First-principles data

| Crystal | Space group | Case | Method | Remark | Result |
|---|---|---|---|---|---|
| H2O2 adsorbed on bare Ir(111) | - | coverage 0.98 per nm², intact | r2SCAN+rVV10 | this method missed its lab check; at best metastable, as a reacted form is lower in r2SCAN+rVV10 | adsorption energy (negative if bound) -0.79 eV |
| polar orthorhombic (Pca21) Hf0.25Zr0.75O2 with Ge on 6.25% of the cation sites | - | stress-free, one quasi-random Zr23Hf7Ge2O64 cell | DFT-PBEsol | not checked against measurements | unit-cell parameter a 5.274 Å; b-axis lattice parameter 5.024 Å; cell length c 5.053 Å |
| monoclinic HfO2(010) between W(110) electrodes with 5.6 more O per nm² | - | O atom (bonded to 3 Hf at 2.06 to 2.15 Å; 4.6 Å into the monoclinic HfO2(010) from the electrode's outer plane) in a stack | PBEsol ΔSCF on r2SCAN geometries | atoms' shifts narrowly missed their lab check; one small model of the interface; the oxide's binding energies are probably too high | O 1s core-electron binding energy (CEBE) from the Fermi level, with one-line calibration to experiment 530.90 eV |
| interstitial F at the (10 -6 -4 1)/(8 -6 -2 -9) asymmetric grain boundary (70°) of hcp Ru | - | site ranked 1 of 79 by stability with a machine-learned interatomic potential (1 = most stable), 0.99 solute atoms/nm² | PBEsol + Landauer transport | the same calculation in r2SCAN missed its lab check on pure metals' clean boundaries; the solute changed the boundary's structure | solute-induced increase in specific grain boundary resistance 0 fΩ m²; resistance-area product 0.763 fΩ m²; R̄ (incident from (10 -6 -4 1) grain) 51.6 %; R̄ (incident from (8 -6 -2 -9) grain) 57.4 %; Landauer conductance per unit area 0.7145 ×10¹⁵ S/m² |
| hexagonal molybdenum phosphide | P-6m2, No. 187 | H bound to the P vacancy, H with 3 Mo and 1 P neighbors | r2SCAN+rVV10 on rescaled r2SCAN geometries | not checked against measurements | ZPE-uncorrected E_bind(H_i–vacancy) with attraction taken as positive 0.82 eV; Eb(H–vacancy) for interstitial H (positive = bound, incl. r²SCAN ZPE) 0.90 eV |
| Al2O3-covered, cation-terminated In0.5Ga0.5As(001) | - | mean line of the regular Ga atoms inside the In0.5Ga0.5As in a stack | PBEsol on HSE06 geometries | one small model of the interface; the alloy is an ordered stand-in | atom-to-atom standard deviation σ of the Ga 2p chemical shift (initial state) 0.04 eV |
| unsupported (100) nanosheet comprising 6 cationic layers of m-Hf0.5Zr0.5O2 (P21/c) | - | alternating Hf and Zr planes, 2 O per surface per 27 Å² cell replaced by 2 F each | one-shot HSE06 on r2SCAN+rVV10 orbitals and geometries | not checked against measurements | surface energy per unit area (mean of both faces, relative to the crystal and free HF and H2O at 0 K) -0.8 J m⁻²; E_form referenced to monoclinic P21/c bulk and free molecular HF and H2O at 0 K -237.9 meV per cation; reaction energy relative to the bare film per O replaced by 2 F, consuming HF and releasing H2O (negative if favorable) -2.185 eV; shift in bulk-based ionization potential from the bare-slab value (averaged over both surfaces) -0.19 eV |
| low-density a-InGaZnO4 model with ρ = 5.24 g·cm⁻³ | - | O atom (bonded to 2 In and 2 Ga; 3.05 Å from the defect) at interstitial H (charge -1; as H on metal; nearest metals In at 1.7 Å, Ga at 3.1 Å, Ga at 3.5 Å, Zn at 3.7 Å and Ga at 3.7 Å) | DFT-r2SCAN | such values missed their lab check; a learned potential made the glass; usually not the lowest form at this charge | nuclear quadrupole coupling constant C_Q of ¹⁷O -2.57 MHz; quadrupolar asymmetry 0.33 |
| SiBCN (amorphous, 8 at% H, model formula Si28B24N54C8H10) | - | reaction B-N + HF → B-F + H-N of one molecule with one B-N bond, at one 1.46 Å bond picked as typical, with the attacked B bonded to 3 N, and the leaving N to 1 B and 2 Si at angles of 81° and 83° to the bond, in the product | r2SCAN+rVV10 | the glass is a bond-switching model; other bonds change too | Bader charge on the attacked B atom 2.33 e; net atomic charge of the leaving N from Bader analysis -2.06 e; partial charge (Bader) on the molecule's F -0.87 e; q_Bader(transferred H) 0.49 e |
| monoclinic Hf0.5Zr0.5O2, space group P21/c, doped with lanthanum (12.5% of cation sites) and containing 3.12% compensating oxygen vacancies | - | in-plane lattice fixed to the polar phase's (111) plane at +2% biaxial strain, most stable orientation of this phase, one Hf14Zr14La4O62 special quasirandom structure | r2SCAN+rVV10 | not checked against measurements | mean static dielectric constant at fixed strain 21.2; ε⊥ at constant strain (long axis ≈55°, twofold axis ≈55° to the film normal, normal within the obtuse monoclinic angle) 21.3; direction-averaged optical permittivity 4.76; smallest principal value of εr^S (static) 18.9; intermediate principal static κ at fixed strain 21.5; greatest principal value of the static relative permittivity tensor at zero strain change 23.0 |
| N-vacancy defect near the interface between Al2SiO5 and GaN(0001) | - | 1.5 Å into the GaN from interface 1, the Ga face, (0001), of GaN against Al2SiO5, total charge +2, reaction: H in the N vacancy → the vacancy + H on a nearby anion | r2SCAN + harmonic transition-state theory | one path at one site in one model; only H's modes are counted; no tunnelling; not checked against measurements | H/D KIE for the forward step at 125 °C 1.7; H/D KIE for the forward step at 400 °C 1.5; reverse H/D kinetic isotope effect at 125 °C 5.4; reverse H/D kinetic isotope effect at 400 °C 2.7 |
| amorphous multicomponent oxide with In, Ga and Zn cations in a mole ratio of 1:1:4 | - | Ga atom (with a share of the trapped electrons; neighbours O at 1.84, 1.92 and 1.95 Å; nearest metal Zn at 2.35 Å; 2.82 Å from the defect) at interstitial H (charge -1; as a hydroxyl; nearest metals Zn at 2.3 Å, In at 2.6 Å, Ga at 2.7 Å, In at 2.8 Å and Ga at 2.8 Å) | DFT-r2SCAN | such values missed their lab check; a learned potential made the glass; it may ionize in a larger cell; metals trap two of the electrons, and in HSE06 such forms are almost never as stable as charge +1 | ⁷¹Ga C_Q -23.9 MHz; quadrupolar asymmetry 0.39 |
| 3-layer stack of GaS in AbbA BccB CbbC stacking | - | sites labeled bottom to top, uppercase for anions and lowercase for cations | HSE06-D3(BJ) on r2SCAN+rVV10 geometries | not checked against measurements | Δφ (electrostatic potential in vacuum, above minus below) -7.0 mV; out-of-plane 2D polarization (positive upward) -0.062 pC/m |
| fluorinated rutile SnO2(110) (4.7 terminal F/nm², 4.7 bridging F/nm²) after replacement of 0.8 O/nm² with 2 F each | - | cell area 1.29 nm² | r2SCAN+rVV10 | a rebuilt layer, which a real surface needn't reach; sensitive to the slab's thickness | change in vacuum level on surface modification, aligned to the potential in the slab interior -0.29 eV |
| reaction 4 CoAl(s) + Co(iPr-amd)2(g) → 4 AlN(s) + 5 Co(s) + 15/2 C(s) + 17/2 CH4(g) | - | iPr-amd: N,N'-diisopropylacetamidinate | rev-vdW-DF2 | this method missed its lab check, putting depositions too far uphill | electronic energy change of the reaction, ΔE -12.08 eV; ΔG_rxn (200 °C, each gas at 1 bar) -17.25 eV; ΔG_rxn (300 °C, each gas at 1 bar) -18.17 eV; ΔG_rxn (400 °C, each gas at 1 bar) -19.05 eV |
| β-Si3N4 | P63/m | B on Si's site, charge 0, spin 1/2, about Cs symmetry, nucleus: Si with 4 N at 1.73 to 1.74 Å, 3.41 Å from the atom with the most spin, mean of 4 alike | PBEsol on HSE06 geometries | - | integrated spin magnetization in the atom's Voronoi volume 0.001 electrons |
| gaseous TiCl2(NMe2)⁻ | - | triplet, anion of: dichloro(dimethylamido)titanium | ωB97M-V//ωB97X-D3(BJ) | the singlet is spin-contaminated, so the true gap may differ much | singlet–triplet splitting ΔEST (singlet minus triplet, no ZPE) 0.17 eV |
| initially bare CoSi2(111), ending in a Si-Co-Si trilayer, after adsorbing 0.9 F per nm² | - | 1.10 nm² cell | r2SCAN+rVV10 | from a provisional projection | F-Si ICOHP (avg.), added F attached to 1 Si -7.89 eV; mean ICOBI per F–Si bond, added F with 1 Si neighbours 0.63 |
| antipolar Pbca-HfO2 with 3.12% of the host cations replaced by magnesium and 1.56% of the oxygen sites left vacant to compensate | - | in-plane lattice fixed to the polar phase's (111) plane at +2% biaxial strain, most stable orientation of this phase, one Hf31MgO63 special quasirandom structure | HSE06 on r2SCAN+rVV10 geometries | not checked against measurements | relative energy (polar Pca2_1 film = 0) 0.3 meV per formula unit |
| the transition state of the gas-phase protolysis TaF5 + (CH3)3CNH2 → Ta((CH3)3CNH)F4 + HF | - | singlet path | ωB97X-D3(BJ) | - | modulus of the imaginary frequency ω‡ 164 cm-1; overall charge on the first reactant's atoms by Hirshfeld (stockholder) partitioning -0.16 e |
| A-type lanthanum oxide | - | O vacancy, O site in a shell of 6 La, mean radius 2.73 Å, charge states 0 and -1 with net moments of 0 μB and 1 μB respectively | DFT-r2SCAN | one charge is never the lowest (negative U); one charge would lose its carrier to a band; the host also self-traps holes; such energies were too low in their lab check | vertical emission energy for radiative capture of a hole by the defect in charge state -1 3.44 eV |
| Si-terminated PtSi(011) surface with one Si atom at 1.9 Å depth replaced by N | - | indexed with b < a < c, N off-site after relaxation | BEEF-vdW on rescaled rev-vdW-DF2 geometries | the same calculation in rev-vdW-DF2 missed its lab check on pure metals; metastable, as a structure with a displaced host atom lies lower; reference state: a whole plane shifted sideways, so it may depend on the slab's size | segregation energy relative to the equivalent site 5.1 Å below the surface (negative if this site is favored) 0.10 eV |
| wurtzite beryllium oxide | P63mc, No. 186 | Zn atom occupying a Be lattice site | DD-RSH-CAM | not converged with the cell's size; the host's gap may be too wide | (+/0) donor level above the valence band 1.21 eV; (+/0) donor level below the conduction band 10.46 eV |
| gaseous SeO(OH)2⁺ | - | doublet, cation of: dihydroxooxoselenium | ωB97X-D3(BJ) | - | lowest Hirshfeld spin on a single OH ligand 0.02; highest net Hirshfeld spin carried by any one hydroxo (OH) group 0.04 |
| electron-induced loss of a singly charged chlorine cation from gas-phase RuOCl2 leaving neutral RuOCl and 2 free electrons | - | - | ωB97M-V//ωB97X-D3(BJ) | not checked against measurements; a ground state's spin is unsure | Eth (thermochemical, 0 K) 16.46 eV |
| α-cristobalite SiO2(101) with 4.9 Q³ silanols/nm² | - | Mg atom (in C6H18HfMgN3O; bonded to O and N, and to 2 O of the surface) of the adsorbed product of the step Mg-O-H* + Hf(NMe2)4 → Mg-O-Hf(NMe2)3* + HNMe2 (earlier: MgCp2 binds at O-H and loses Cp as CpH, then H2O replaces the grafted group's Cp with OH, releasing CpH), adsorbate coverage of 0.61 per nm² | HSE06 ΔSCF on r2SCAN+rVV10 geometries | not checked against measurements; the product may have lower forms | core-level Mg 2p3/2 binding-energy shift (relative to Mg bonded to 10 C in gaseous MgCp2) -0.77 eV |
| the aqueous cleavage of the Ge-O bond of Ge(OH)3-OGe(OH)3 (a cluster model of GeO2) by HCl | - | 3 further explicit waters, etchant at 1 mol/L, its parts already together, associative path | LC-ωPBE-D3(BJ)/SMD//B3LYP-D4 | this method missed its lab check | ΔG of the reactant complex vs. separated reactants (25 °C) 7.6 kJ/mol; Gibbs free energy of the first intermediate (adduct) relative to the separated reactants at 25 °C 27.2 kJ/mol; ΔG(separated reactants → adduct Int2) at 25 °C 20.0 kJ/mol; Gibbs energy ΔG of the Ge–O bond-breaking transition state TS3 at 25 °C referenced to infinitely separated reactants 28.5 kJ/mol; Gibbs free energy change from the separated reactants to the product complex at 25 °C 10.6 kJ/mol |
| polar orthorhombic (Pca21) ZrO2 with Y on 6.25% of the cation sites, Ce on 3.12% of the cation sites and compensating vacancies on 1.56% of the O sites | - | stress-free, one quasi-random Zr29Y2CeO63 cell | DFT-HSE06 | not checked against measurements | direction-averaged optical permittivity 4.63 |
| O-deficient monoclinic Hf0.5Zr0.5O2 (P21/c) with 1.56% of O sites vacant and uncompensated | - | in-plane lattice fixed to the polar phase's (111) plane at 0% biaxial strain, most stable orientation of this phase, one Hf16Zr16O63 special quasirandom structure | r2SCAN+rVV10 | the monoclinic phase is strongly distorted | average volume per cation 35.25 Å3; average biaxial film stress σf (compressive negative) 3.2 GPa |
| Zr-substituted perovskite SrTiO3 (1 Zr on Ti sites per 4 formula units) | - | (111) film at +2% biaxial strain, space group P1, pseudocubic axes a ≤ b ≤ c, single domain at 0 K and fixed strain | DFT-PBEsol | the same calculation in r2SCAN+rVV10 missed its lab check; a very soft mode makes the permittivity uncertain normal to the film; for one orientation of the dopants; the cell is polar, so this may be a frozen ferroelectric's response; omits the quantum motion that keeps real SrTiO3 non-polar | average static permittivity ⟨εs⟩ 75.0; static k value in the film thickness direction 81.8; static dielectric constant along a 98.2; b-axis static dielectric constant 78.5; static dielectric constant along c 48.2 |
| OH-terminated amorphous HfO2 (6.7 OH nm⁻²) | - | H2O adsorbed on a full inhibitor layer of bis(dimethylamino)dimethylsilane (bound by SiMe2(NMe2)2 + H* → SiC4H12N* + C2H7N; 1.7 per nm²), supercell area 1.19 nm², p_gas = 10 Pa | transition-state theory on rev-vdW-DF2//r2SCAN+rVV10 | r2SCAN+rVV10 missed its lab check on layers' densities and losses; one patch of a glass that a learned potential made | log10 of the equilibrium site occupancy (fraction of sites) by the intact molecule at 250 °C, neglecting reactions -6.4 |
| fivefold site of GaF3(01-12) | - | reaction Ga* + 3 F* + 2 Si(CH3)3(OCH3)(g) → Ga vacancy + GaF(OCH3)2(g) + 2 SiF(CH3)3(g) at a top Ga atom (originally bonded to 5 F), cell area 2.01 nm² | HSE06-D3(BJ)//r2SCAN+rVV10 | r2SCAN+rVV10 missed its lab check on which materials etch | energy change of the overall reaction per etched atom 3.67 eV |